Calculated properties

BaLaMnF7 [P-1] / r2SCAN+U (remark: the magnetic order is undecided) / largest atomic moment: 4.16 μB / magnetisation: 0.37 T / lead of parallel spins over the best other order: 0.0 meV per magnetic atom
Hf2Ti5 [R-3m], (11-20)-oriented surface / DFT-r2SCAN / work function: 4.19 eV
MoGe3P5 [P-1] / DFT-r2SCAN / volume: 18.2 Å³ per atom
vanadium(II) oxide [Pbcm], transition: Néel / HSE06 fit to orders / mean-field Néel temperature by the fit to orders in HSE06: 1710 K / Curie-Weiss temperature by the fit to orders in HSE06: -2679 K / magnon bandwidth by the fit to orders in HSE06: 341 meV / magnon speed by the fit to orders in HSE06: 60.7 km/s
Al3C [P21/m] / DFT-r2SCAN / volume: 13.8 Å³ per atom
Cu2WO6 [Pbcn] / DFT-r2SCAN / density: 7.47 g/cm³ / energy above competing phases: 118 meV/atom / cohesive energy: 4.90 eV/atom
Sc2WN4 [Pnma] / r2SCAN+rVV10 / volume: 12.9 Å³ per atom
NaSr2Ni2O6 [C2/c] / r2SCAN+U / shear modulus: 60 GPa / Young's modulus: 152 GPa
LiNbMoB6 [P-6m2] / DFT-r2SCAN / net moment: 0.00 μB per atom
Be3(BO3)2 [R-3c] / DFT-r2SCAN / calculated least direct gap: 4.74 eV
PdSi2P3 [Imm2] / DFT-r2SCAN / shear modulus: 55 GPa / Young's modulus: 142 GPa
NaBaTaReO6 [F-43m], (110)-oriented surface / DFT-r2SCAN / surface energy: 1.51 J/m²